wurtzite aluminum nitride (space group P6_3mc), N self-interstitial complexed with Ge incorporated on the Al sublattice, charge +1, spin 1/2, about Cs symmetry, nucleus: Ge with 4 N at 1.83 to 1.86 Å, part of the defect, 1.83 Å from the atom with the most spin; r2SCAN on HSE06 geometries; ⁷³Ge quadrupolar coupling constant -19.7 MHz; integrated spin magnetization in the atom's Voronoi volume -0.006 electrons